When Cr2Rh3 [I4/mmm] is calculated with HSE, the D(E) averaged from about 0.4 eV below to about 0.4 eV above E$_F$ is 0.663 states/eV per atom.
We ran r2SCAN+SOC on neutral Ga$_{\mathrm{Al}}$ (site 3 of 3) in Al$_4$Ga$_3$Ba$_2$Ge [P-4m2, #115] (40-atom host supercell) and found that its D(E) averaged from about 0.4 eV below to about 0.4 eV above E$_F$ is 0.242 states/eV per atom.
We ran LDA on neutral Si$_{\mathrm{Nb}}$ (site 1 of 3) in Nb$_{10}$Si$_6$C [P-31m, #162] (34-atom host supercell) and found that its D(E) averaged from about 0.4 eV below to about 0.4 eV above E$_F$ is 0.472 states/eV per atom.
We ran r²SCAN on Ga substituting for Fe in FeAl [Pm-3m] (1 in 16) (remark: doubtful: the cells may be in different spin or electronic states, so their differences needn't come from the stated change) and found that its D(E) averaged from about 0.4 eV below to about 0.4 eV above E$_F$ is 0.712 states/eV per atom, its electron spin polarization in an energy window around E$_F$ is -61.63 %, its total spin magnetic moment of the cell is 18.63 μB and its largest atomic spin magnetic moment is 2.248 μB.
When Mg2Rh3In [P4/mmm] is calculated with LDA+SOC, the D(E) averaged from about 0.4 eV below to about 0.4 eV above E$_F$ is 0.544 states/eV per atom.
When Sc3Te [Cmcm] is calculated with AM05, the D(E) averaged from about 0.4 eV below to about 0.4 eV above E$_F$ is 1.135 states/eV per atom.
When a neutral Sr-on-La antisite (site 3 of 3) in SrLa3Au4 [P4/mmm] (32-atom cell) is calculated with HSE, the D(E) averaged from about 0.4 eV below to about 0.4 eV above E$_F$ is 0.613 states/eV per atom.
We ran GAM on Zr$_{\mathrm{Sc}}$ in ScSrSb [I4/mmm, #139] (sublattice concentration 1/10) and found that its D(E) averaged from about 0.4 eV below to about 0.4 eV above E$_F$ is 1.113 states/eV per atom.
We ran r²SCAN on neutral V$_{\mathrm{W}}$ (next to 6 Ta and 2 W) in W$_5$Ta$_3$ [Im-3m, #229] (32-atom host supercell) and found that its D(E) averaged from about 0.4 eV below to about 0.4 eV above E$_F$ is 0.614 states/eV per atom.
When Cu$_{\mathrm{Fe}}$ in Ni$_2$Fe$_2$Mn [R-3m, #166] (sublattice concentration 1/14) is calculated with r²SCAN, the D(E) averaged from about 0.4 eV below to about 0.4 eV above E$_F$ is 0.714 states/eV per atom, the electron spin polarization in an energy window around E$_F$ is -57.84 %, the total spin magnetic moment of the cell is 73.67 μB and the largest atomic spin magnetic moment is 3.670 μB.
When Si$_{\mathrm{In}}$ (8-fold site) in BiSn$_4$In$_{10}$ [I4/m, #87] (sublattice concentration 1/20) is calculated with r²SCAN, the D(E) averaged from about 0.4 eV below to about 0.4 eV above E$_F$ is 0.424 states/eV per atom.
When W$_3$NbSe$_5$Te$_3$ [P3m1, #156] is calculated with BEEF-vdW, the D(E) averaged from about 0.4 eV below to about 0.4 eV above E$_F$ is 0.260 states/eV per atom.